Computed values

crystal & symmetry & case & method & remark & conduction-band effective mass [m₀] \\
\hline
hafnium titanium sulfide (HfTiS$_4$) & P$\bar{4}$m2 & - & revPBE & - & 0.15 \\
BaSrZr2O6 & P4/mmm & +5.4% shear strain between [100] and [001] & optB88-vdW & - & 0.47 \\
strontium gallium phosphide (Sr$_6$GaP$_5$) & P6$_3$/mcm & - & GGA-PBEsol & - & 0.32 \\
Sb$_4$GaVO$_{10}$ & Cm & -2.4% equibiaxial strain in (001) & GGA-PBE & doubtful & 3.59 \\
tin carbide & P6$_3$mc & uniaxially strained by +3% along [1$\bar{1}$00] & GGA-PBEsol & - & 0.08 \\
In$_6$Se$_5$S & - & two-dimensional crystal & GGA-PBE & - & 0.19 \\
RbO4Cl & F-43m & +1.2% biaxial strain in the (001) plane & mBJ & - & 1.09 \\
lanthanum yttrium aluminum oxide (LaYAl$_2$O$_6$) & I$\bar{4}$2m & uniaxially strained by -2.4% along [100] & DFT-LDA & - & 0.63 \\